Formula, Space group, Theory, Hole mass (harmonic mean over directions) [m_e]
Pb3Mg3Se2Te4, Cm, SCAN+rVV10, 0.426